Computed values

Crystal & Space group & Case & Theory & Remark & Result \\
\hline
hexagonal zirconium zinc antimonide Zr$_{5}$ZnSb$_{3}$ & No. 193 & DFT-r2SCAN optimised crystal structure & r2SCAN & - & average carrier speed at the Fermi level 3.73 ×10⁵ m/s \\
aqueous cleavage of the Si-H bond of Si(BH3⁻)(SiH3)(OH)-H (a cluster model of silicon with boron) by water & - & 3 further explicit waters, in pure water, an alternative to the lowest path found, dissociative path & DLPNO-CCSD(T)/CBS//B3LYP-D4 plus ωB97M-V/SMD solvation & this method missed its lab check; rough, as a constrained structure stands in for a saddle & Gibbs free energy barrier at 25 °C (largest rise from the reactants or any preceding minimum) 163.7 kJ mol⁻¹ \\
Y-doped layered hexagonal AlN (16.7% of cation sites, layers held flat) & - & Al$_{40}$Y$_{8}$N$_{48}$ SQS supercell, one configuration, coherent with wurtzite (0001) at +1% biaxial strain & HSE06 on r2SCAN+rVV10 geometries & not checked against measurements & film energy relative to the wurtzite-type film 328.8 meV per formula unit \\
gas-phase reaction MoOF4 + SiH(NH2)3 → MoH(O)F3 + SiF(NH2)3 & - & second reactant: a molecular model of a hydride on nitride; surface modeled: silicon nitride & PBE0-D3(BJ)//ωB97X-D3(BJ) & not checked against measurements & heat of reaction ΔH at 298 K -51.6 kJ mol⁻¹ \\
monoclinic indium gallium zinc oxide InGaZnO$_{4}$ & No. 10 & nitrogen incorporated on the oxygen sublattice, ordered cation arrangement, at the O site with 3 In and 1 Zn nearest neighbours, mean distance 2.12 Å, net magnetization 1 μB in charge state +4 and 2 μB in charge state +3, metastable structure in charge state +3 & DD-r2SCAN + one-dimensional multiphonon theory with HSE06 coupling & it has rearranged away from the named sites; one charge is never the lowest (negative U); an unsure charge correction; from an extrapolated curve; near or past the s-wave limit, so it only shows fast capture; such values missed their lab check badly, and real capture can be far faster & σ$_{n}$ (direct multiphonon, 300 K, q = +4) 2.1e-11 cm² \\
orthorhombic scandium silicide ScSi & No. 63 & silicon self-interstitial & r2SCAN & - & Ω$_{rel}$ (supercell size: 192 sites) 16.7 Å^3; minimum interatomic distance between the defect atom and Si 2.43 Å; net atomic charge of the Si defect atom from Bader analysis -1.06 e \\
amorphous Si3N4 & - & one He atom, at one cell's lowest site, centred 2.61 Å from the nearest atom of the undisturbed glass, closest contact He to N 2.63 Å, at rest & r2SCAN+rVV10 & a learned potential made the glass & highest harmonic frequency of the guest (host atoms fixed) 340 cm^-1; ω$_{harm}$ of the guest (2nd highest mode, fixed host) 290 cm^-1; harmonic wavenumber ν̃ of the 3rd highest guest mode in a rigid glass matrix 110 cm^-1 \\
bare alpha-Al$_{2}$O$_{3}$ (0001) & - & Cl atom (in CH3Cl2Si; bonded to Si, and to Al of the surface) of reacted SiMeCl3 (split into CH3Cl2Si (on Al and O) and Cl (on Al)), surface coverage 0.73 nm⁻² & r2SCAN ΔSCF on r2SCAN+rVV10 geometries & its lab check passed, but had no case like this; other products may be lower & Cl 2p3/2 BE (vs. E$_{vac}$ of the adsorbate-free surface, one-point calibration to experiment) 205.61 eV \\
hydroxylated monoclinic ZrO2(-111), with 4.5 bridging OH per nm², carrying the product of O-H* + Ru(tmm)(CO)3 → O-Ru(CO)3(tmm·H)* & - & reaction Ru(CO)3(tmm·H)* + H2 → Ru(CO)2(tmm·H)(H2)* + CO, supercell area of 1.33 nm² & r2SCAN+rVV10 & not checked against measurements & final-state energy with products adsorbed, relative to reactants at infinite separation 0.62 eV; overall reaction energy, separated reactants to separated products 1.10 eV; reaction energy for desorption of the gaseous product 0.48 eV \\
amorphous SiO$_{2}$ surface with an OH density of 4.1 nm⁻² & - & reaction O-H* + Zr(NMe2)4 → O-Zr(NMe2)3* + HNMe2 (Zr(NMe2)4 = tetrakis(dimethylamido)zirconium) at a full inhibitor layer of acetic acid (bound by AcOH + OH* → C2H3O2* + H2O; 3.4 per nm²), supercell area of 1.45 nm² & ωB97M-V//r2SCAN+rVV10 & not checked against measurements; from a constrained structure, not a true saddle; one patch of a glass that a learned potential made; the slab has a lower form & saddle-point energy relative to the isolated reactants -0.06 eV; surface reaction barrier starting from the adsorbed state 1.12 eV \\
ferroelectric orthorhombic HfO$_{2}$ & - & fluorine incorporated on the oxygen sublattice, charge 0, spin 1/2, on the O site with 3 Hf at a mean 2.10 Å, about C1 symmetry, nucleus: Hf with 7 O at 2.07 to 2.19 Å, 3.3 Å from the atom with the most spin & PBEsol on HSE06 geometries & this charge is never the stable one; the electron may be partly the host's own & site spin magnetisation (Voronoi-cell integration) 0.082 electrons \\
Si(100)-(2×1), with one H on each dimer atom & - & reaction Si-H* + Hf(MeCp)2Me(OMe) → Si-Me* + HfH(MeCp)2(OMe) (Hf(MeCp)2Me(OMe) = methoxo(methyl)bis(methylcyclopentadienyl)hafnium), 1.18 nm² cell & HSE06-D3(BJ)//r2SCAN+rVV10 & r2SCAN+rVV10 missed its lab check on barriers & surface reaction barrier starting from the adsorbed state 1.34 eV; saddle-point energy relative to the isolated reactants 0.49 eV \\
HfCp(NMe2)3 adsorbed on bare Ge(100), with buckled dimers (p(2×2)) & - & intact molecule, surface coverage 0.78 nm^-2 & r2SCAN+rVV10 & partly dissociated, with a bond stretched by over 18% & E$_{def}$(surface) 1.00 eV; E$_{def}$(adsorbate) 2.92 eV; interaction energy of the deformed adsorbate and surface -5.84 eV; ΔE$_{c}$,nl on adsorption (nonlocal dispersion term) -0.93 eV \\
aqueous oxidation of the Si-Si bond of Si(SiH3)F2-SiH3 (a cluster model of silicon) by H2O2 with H3O⁺ & - & extra explicit H2O: 3, etchant: 1 M and preassociated, oxidation: multistep & ωB97M-V/C-PCM//B3LYP-D4 & this method missed its lab check & Gibbs free energy barrier at 25 °C (largest rise from the reactants or any preceding minimum) 105.2 kJ mol⁻¹; lg(k/s⁻¹) per bond from Eyring theory at 25 °C and c(preassociated etchant) = 1 mol/L -5.6 \\
perfect crystal of bcc Mo & - & pulled normal to (321) at 0 K with the lateral lattice held and no shear, in its smallest cell, which allows no slip & RPBE & not checked against measurements & ideal tensile strength σ$_{max}$ (peak normal stress) 39.8 GPa \\
Si0.5Ge0.5(100)-(2×1), with one H on each dimer atom & - & gain peak (mostly the rock of CH3 bonded to N; the lower in wavenumber of 2 such) in the infrared difference spectrum (after less before, reacting groups only, field normal to the surface, 20 cm-1 line width) of the step Si-H* + Hf(NMe2)4 → Si-Hf(NMe2)3* + HNMe2, 1.2 nm² cell & r2SCAN+rVV10 & not checked against measurements; this method's intensities are noisy on Si and Ge, and weak ones by twofold or more; one random arrangement of the alloy; the product may have lower forms & IR intensity gain per cell, expressed as a single line of equal peak height 6.3 km/mol \\